Simulation summary

PySCF (B3LYP, small basis) run on HF with trifluoroacetic acid, 230 °C, 1000 Pa (remark: the pressure is the additive's, beside 1,000 Pa of HF) finished: proportion of the nitride etch rate attributable to the co-reactant = 0.66, co-reactant-assisted TS energy on oxide = 0.10 eV, log₁₀ of the nitride etch rate (ER) in nanometers per minute = -1.95, log10 of the selectivity ratio in favor of nitride = 2.41
B3LYP-D3(BJ) saddle energies with OrbMol vibrations in Eyring rates run on HF with O=C(O)C(F)Cl at 245 °C and 20000 Pa (remark: the pressure is the additive's, beside 1,000 Pa of HF) finished: proportion of the nitride etch rate attributable to the co-reactant = 0.98, log₁₀ of the nitride etch rate (ER) in nanometers per minute = -1.28, log10 of the selectivity ratio in favor of nitride = 4.49
PySCF (B3LYP, small basis) run on HF with O=C(O)C(F)F, 260 °C, 10000 Pa (remark: the pressure is the additive's, beside 1,000 Pa of HF) finished: proportion of the nitride etch rate attributable to the co-reactant = 0.65, co-reactant-assisted TS energy on oxide = 0.08 eV, log₁₀ of the nitride etch rate (ER) in nanometers per minute = -1.63, log10 of the selectivity ratio in favor of nitride = 2.18